Simulation summary

* interstitial H near the Al2O3/InP(001) interface, the InP being In-terminated, 1.7 Å into the InP from interface 2, the lower cation-terminated (001) face of InP against Al2O3, bonded to 1 P at charge +1, bonded to 1 P at charge -1: r2SCAN (remark: one site in one model; one charge is only metastable; its depth differs with its charge; the same calculation in HSE06 missed its lab check) defect transition level (+1/-1) above EV of InP 1.14 eV, defect transition level (0/-1) above EV of InP 1.08 eV